DFT results

DFT-LDA run on Mo3V in Fm-3m finished: reflectance at 589 nm = 61.81 %, refractive index at 589 nm = 4.026, extinction coefficient at 589 nm = 4.112, refractive index at 193 nm = 0.666, extinction coefficient at 193 nm = 2.922
SCAN run on AuSbAs in P213, at 4 GPa finished: reflectance at 589 nm = 58.67 %, refractive index at 193 nm = 1.143, extinction coefficient at 193 nm = 2.066